Calculated properties

Crystal, Space group, System, Method, Thermoelectric power for 10²¹ electrons/cm³ at 600 K assuming a constant relaxation time [μV/K], "m*_cond (n-type, n = 10²¹ cm⁻³, T = 600 K) [m0]", Fermi surface complexity factor at an electron concentration of 10²¹ cm⁻³ and 600 K, "(S²σ)_max for electron doping (CRTA, τ = 10 fs, T = 600 K) [μW/(cm K²)]", Best-axis power factor S²σ at optimal electron doping at 600 K for a relaxation time of 10 fs [μW/(cm K²)], "Thermoelectric power factor (PF) anisotropy ratio, best/worst axis, with electron doping optimized for the best axis (T = 600 K)"
dimorphite (As4S3), Pnma, "temperature: 600, bands: hse06, doping: 21", "Boltzmann transport at a constant relaxation time (r2SCAN's bands fitted to HSE06's, with spin-orbit coupling)", -84, 2.42, 0.5, 14.9, 30.8, 14.0